compound & space group & system & theory & result \\
\hline
BaZnOTe & P6$_3$mc & - & r2SCAN+D3(BJ) & hole mass (harmonic mean over directions) 0.371 m_e \\
AgCuHgSnS4 & I-4 & +0.5% biaxial strain in the (100) plane & PBEsol & energy relative to the unstrained cell 0.179 meV/atom; mean in-plane stress, positive in tension 0.263 GPa \\